DFT results

Task: estimate the DFT-r2SCAN result for interstitial hydrogen in amorphous InGaZnO₄ (averaged over O sites with 2 In + 2 Ga neighbours) (remark: a learned potential made the glass; not checked against measurements).
Answer: site energy relative to the O-site mean in charge state +1 0.36 eV

Q: What does DFT-r2SCAN give for oxygen vacancy in amorphous In–Ga–Zn–O (In:Ga:Zn = 4:2:3) (averaged over O sites with 2 In + 2 Zn neighbours) (remark: a learned potential made the glass; not checked against measurements)?
A: The site energy relative to the O-site mean in charge state +2 is -0.06 eV.

Q: What does DFT-r2SCAN give for oxygen vacancy in amorphous In–Ga–Zn–O (In:Ga:Zn = 3:2:1) (averaged over O sites with 2 Ga + 1 Zn neighbours) (remark: a learned potential made the glass; not checked against measurements)?
A: The site energy relative to the O-site mean in charge state +2 is 0.25 eV.